Computed values

Calculations on monoclinic Rb2NdSmS4 (space group P2/m) with r2SCAN+rVV10 yield a nearest neighbours (Sm–S) of 2.83 Å, a nearest neighbours (Nd–S) of 2.85 Å and a nearest neighbours (Rb–S) of 3.31 Å.
Calculations on trigonal Sr3Al2WO9 (space group P-3m1) with DFT (r2SCAN) yield a nearest neighbours (Al–O) of 1.85 Å, a nearest neighbours (W–O) of 1.92 Å and a nearest neighbours (Sr–O) of 2.62 Å.
Calculations on triclinic LiGaMo2O8 (space group P-1) with DFT (r2SCAN) yield a nearest neighbours (Mo–O) of 1.71 Å, a nearest neighbours (Ga–O) of 1.93 Å and a nearest neighbours (Li–O) of 1.97 Å.
With DFT (r2SCAN), we obtain for rhombohedral Na3InF6 (space group R-3) a nearest neighbours (In–F) of 2.08 Å and a nearest neighbours (Na–F) of 2.23 Å.
With r2SCAN+rVV10, we obtain for orthorhombic Sr3Ag2Bi3 (space group Cmcm) a nearest neighbours (Ag–Bi) of 2.88 Å, a nearest neighbours (Sr–Ag) of 3.38 Å and a nearest neighbours (Sr–Bi) of 3.38 Å.
Calculations on CaCoC2 (space group Cc) with DFT (r2SCAN) yield a nearest neighbours (C–C) of 1.35 Å, a nearest neighbours (Co–C) of 1.89 Å and a nearest neighbours (Ca–C) of 2.63 Å.
With DFT (r2SCAN), we obtain for tetragonal La2Pt3AuSi4 (space group P-4m2) a nearest neighbours (Pt–Si) of 2.45 Å, a nearest neighbours (Au–Si) of 2.55 Å and a nearest neighbours (La–Si) of 3.25 Å.
Calculations on tetragonal Cu6TaVSe8 (space group P-4m2) with DFT (r2SCAN) yield a nearest neighbours (V–Se) of 2.35 Å, a nearest neighbours (Cu–Se) of 2.39 Å and a nearest neighbours (Ta–Se) of 2.44 Å.
Calculations on Sr2PtAuGa4 (space group Amm2) with DFT (r2SCAN) yield a nearest neighbours (Pt–Ga) of 2.59 Å, a nearest neighbours (Au–Ga) of 2.65 Å, a nearest neighbours (Sr–Pt) of 3.14 Å and a nearest neighbours (Sr–Au) of 3.17 Å.
Calculations on tetragonal CaPd6Au2 (space group P4_2/mnm) with DFT (r2SCAN) yield a nearest neighbours (Pd–Pd) of 2.76 Å, a nearest neighbours (Pd–Au) of 2.78 Å and a nearest neighbours (Ca–Pd) of 2.87 Å.
Calculations on rhombohedral Ag7ScF12 (space group R-3) with DFT (r2SCAN) yield a nearest neighbours (Sc–F) of 2.02 Å and a nearest neighbours (Ag–F) of 2.23 Å.
Calculations on monoclinic KTi(CO3)(PO4) (space group P2_1) with DFT (r2SCAN) yield a nearest neighbours (C–O) of 1.23 Å, a nearest neighbours (P–O) of 1.52 Å, a nearest neighbours (Ti–O) of 1.90 Å and a nearest neighbours (K–O) of 2.84 Å.
Calculations on tetragonal Hf2TiInN (space group P4/mmm) with DFT (r2SCAN) yield a nearest neighbours (Ti–N) of 2.05 Å, a nearest neighbours (Hf–N) of 2.26 Å and a nearest neighbours (Hf–In) of 3.05 Å.
With r2SCAN+U, we obtain for rhombohedral Fr2RbVF6 (space group R-3m) a nearest neighbours (V–F) of 1.95 Å, a nearest neighbours (Rb–F) of 2.70 Å and a nearest neighbours (Fr–F) of 3.30 Å.
Calculations on antiperovskite Ni3ZnC with DFT (r2SCAN) yield a nearest neighbours (Ni–C) of 1.87 Å and a nearest neighbours (Ni–Zn) of 2.64 Å.
Calculations on orthorhombic SrGdAuTe3 (space group Cmcm) with r2SCAN+rVV10 yield a nearest neighbours (Au–Te) of 2.75 Å, a nearest neighbours (Gd–Te) of 3.12 Å and a nearest neighbours (Sr–Te) of 3.37 Å.
Calculations on monoclinic LiTl2NpCl6 (space group P2_1/c) with r2SCAN+U yield a nearest neighbours (Li–Cl) of 2.58 Å, a nearest neighbours (Np–Cl) of 2.74 Å and a nearest neighbours (Tl–Cl) of 3.22 Å.
With DFT (r2SCAN), we obtain for orthorhombic SrAu2Sn (space group Pnma) a nearest neighbours (Au–Sn) of 2.72 Å and a nearest neighbours (Sr–Au) of 3.25 Å.
Calculations on tetragonal Ca2InSn2 (space group P4/mbm) with DFT (r2SCAN) yield a nearest neighbours (Sn–Sn) of 2.89 Å, a nearest neighbours (In–Sn) of 3.03 Å and a nearest neighbours (Ca–Sn) of 3.22 Å.
Calculations on tetragonal SrPt2Al2 (space group I4/mmm) with DFT (r2SCAN) yield a nearest neighbours (Pt–Al) of 2.52 Å and a nearest neighbours (Sr–Pt) of 3.28 Å.
With DFT (r2SCAN), we obtain for KSrB5O9 (space group P21/c) a nearest neighbours (B–O) of 1.34 Å, a nearest neighbours (Sr–O) of 2.53 Å and a nearest neighbours (K–O) of 2.65 Å.
Calculations on EuGeN2 (space group I-42d) with DFT (r2SCAN) yield a nearest neighbours (Ge–N) of 1.87 Å and a nearest neighbours (Eu–N) of 2.55 Å.
With DFT (r2SCAN), we obtain for cubic Sc6Ir7Ga16 (space group Fm-3m) a nearest neighbours (Ir–Ga) of 2.54 Å and a nearest neighbours (Sc–Ga) of 2.81 Å.
Calculations on triclinic C7H5BrCl2O2 (space group P-1) with r2SCAN+rVV10 yield a nearest neighbours (H–O) of 0.97 Å, a nearest neighbours (C–H) of 1.08 Å, a nearest neighbours (C–O) of 1.34 Å, a nearest neighbours (C–C) of 1.39 Å, a nearest neighbours (C–Cl) of 1.72 Å and a nearest neighbours (C–Br) of 1.88 Å.
With DFT (r2SCAN), we obtain for monoclinic Ag6Au5Ga (space group C2/m) a nearest neighbours (Au–Au) of 2.83 Å, a nearest neighbours (Au–Ga) of 2.84 Å and a nearest neighbours (Ag–Ag) of 2.86 Å.
Calculations on orthorhombic Ti6NiC4 (space group Cmcm) with DFT (r2SCAN) yield a nearest neighbours (Ti–C) of 2.07 Å and a nearest neighbours (Ti–Ni) of 2.37 Å.
With DFT (r2SCAN), we obtain for Ta32N3 (space group P2/m) a nearest neighbours (Ta–N) of 2.05 Å and a nearest neighbours (Ta–Ta) of 2.77 Å.
Calculations on Sr3Pd2Zn (space group Pnma) with DFT (r2SCAN) yield a nearest neighbours (Pd–Zn) of 2.55 Å, a nearest neighbours (Sr–Pd) of 3.12 Å and a nearest neighbours (Sr–Zn) of 3.18 Å.
With r2SCAN+rVV10, we obtain for monoclinic Rb3SmDy2Se6 (space group C2/m) a nearest neighbours (Dy–Se) of 2.88 Å, a nearest neighbours (Sm–Se) of 2.93 Å and a nearest neighbours (Rb–Se) of 3.38 Å.
Calculations on Mo2NiIr (space group Pmm2) with DFT (r2SCAN) yield a nearest neighbours (Mo–Ni) of 2.65 Å and a nearest neighbours (Mo–Ir) of 2.66 Å.
With DFT (r2SCAN), we obtain for cubic La20Cr8C12Te7 (space group Fm-3m) a nearest neighbours (Cr–C) of 1.96 Å, a nearest neighbours (La–C) of 2.52 Å and a nearest neighbours (La–Te) of 3.39 Å.
Calculations on tetragonal BaNd2In2O7 (space group P4_2/mnm) with DFT (r2SCAN) yield a nearest neighbours (In–O) of 2.11 Å, a nearest neighbours (Nd–O) of 2.28 Å and a nearest neighbours (Ba–O) of 2.75 Å.